Calculated properties

When Y4InAl (P-6m2) (on the lattice of Sc4InAl) is calculated with GGA-PBEsol (remark: without LO-TO splitting), the highest-frequency Γ mode without LO–TO splitting is 315 cm-1. We ran r²SCAN on barium indium aluminum germanide (BaInAlGe2) (#156) (remark: without LO-TO splitting) and found that its highest-frequency Γ mode without LO–TO splitting is 252 cm-1.